Simulation summary

Within HSE06 ΔSCF on r2SCAN geometries, a Ga atom (neighbours O at 1.82, 1.85 and 1.88 Å; H at 1.59 Å; nearest metal Ga at 2.93 Å; 1.59 Å from the defect) at an O vacancy holding one H (charge +1; as H on metal; the missing O was bonded to 1 In, 1 Ga and 2 Zn; nearest metals Ga at 1.7 Å, In at 2.2 Å, Zn at 2.9 Å, Zn at 3.0 Å and Zn at 3.0 Å) in amorphous mixed oxide of indium, gallium and zinc in the atomic proportions 3:1:2 (remark: not checked against measurements; a learned potential made the glass; includes a lasting rearrangement of the glass; without the cell's charged background, about 0.2 eV higher per unit of positive charge) is found to have a core-level Ga 2p binding-energy shift (relative to its element's mean in the defect-free film) of 0.31 eV. A Ga atom (with a share of the trapped electrons; neighbours O at 1.82, 1.85 and 1.87 Å; nearest metal In at 2.62 Å; 1.87 Å from the defect) at an O vacancy (charge 0; the missing O was bonded to 2 In and 1 Ga; nearest metals Ga at 1.9 Å, In at 1.9 Å, In at 2.4 Å, Zn at 3.3 Å and Zn at 3.4 Å) in underdense amorphous InGaZnO4 of density 4.75 g/cm³ was studied in HSE06 ΔSCF on r2SCAN geometries (remark: not checked against measurements; a learned potential made the glass; the structure isn't a minimum in HSE06), where its core-level Ga 2p binding-energy shift (relative to its element's mean in the defect-free film) equals -0.64 eV.